Simulation summary

Q: What does HSE06 ΔSCF on r2SCAN+rVV10 geometries give for a Nb atom (bonded to 5 O, and to O of the surface) of intact adsorbed Nb(OEt)5 on silanol-terminated SiO₂ (α-cristobalite, (101) face) with 4.9 single ≡Si–OH sites per nm² (surface coverage 0.61 nm⁻²) (remark: not checked against measurements; less sure for a transition metal in a compound)?
A: The core-level Nb 3d5/2 binding-energy shift (relative to Nb bonded to 5 O in gaseous Nb(OEt)5) is 0.09 eV.

Task: estimate the DFT-LDA result for wurtzite Al0.75Sc0.25N with Zn on 12.5% of the cation sites and compensating vacancies on 4.17% of the N sites (stress-free, one quasi-random Al30Sc12Zn6N46 cell, uniform polarization reversal through the layered hexagonal structure) (remark: not checked against measurements).
Answer: switching barrier 50.6 meV per formula unit and energy of the reversed state relative to the start, with the dopants left in place 3.4 meV per formula unit

Q: What does r2SCAN+rVV10 give for an O vacancy in the near-interface region of SiO₂ on polar-face 4H-SiC (3.1 Å into the amorphous SiO2 from interface 1, the Si face, (0001), of 4H-SiC against SiO2, total charge 0, reaction: Si-Si + H2 → Si-H + H-Si) (remark: one path at one site in one model; not checked against measurements)?
A: The forward barrier is 1.63 eV, the reverse barrier is 2.47 eV and the reaction energy (final less initial state) is -0.83 eV.

Q: What does r2SCAN+rVV10 give for a top Hf atom (originally bonded to 5 O) carrying 1 acnac (the surface has 1 H on its O atoms; acnac = 4-iminopent-2-en-2-olate) on uncovered amorphous HfO₂ surface (1.19 nm² supercell) (remark: one patch of a glass that a learned potential made)?
A: The Bader charge of the Hf atom is 2.73 e, the total Bader charge of the ligands is -0.62 e, the outward displacement of the Hf atom is 0.36 Å, the length of the Hf atom's shortest bond to the surface is 2.09 Å and the number of the Hf atom's remaining bonds to the surface is 5.